Calculated properties

When TiO2:Sc (rutile, 2 Sc_Ti + 1 V_O in 8 f.u.) (lowest arrangement found, (101) film clamped to the lattice of MoO2, space group P1) is calculated with r2SCAN+rVV10 (remark: not checked against measurements; the film keeps a shear from its dopants' order), the strain imposed on the film's plane through the basal lattice constant (positive if tensile) is 4.55 % and the strain imposed on the film's plane through lattice constant c (positive if tensile) is -8.97 %.